DFT results

Calculations on rock salt CaS (Fm3̄m) (uniaxially strained by +2% along [001]) with PBE yield a strain energy of 2.957 meV atom⁻¹ and a tension-positive uniaxial stress of 2.043 GPa.
With PBE, we obtain for MgScGaSnN₄ (Pm) (biaxial ε_∥ = +2.4%, (100) plane) a strain energy of 10.98 meV atom⁻¹ and a mean biaxial stress (tension positive) of 5.155 GPa.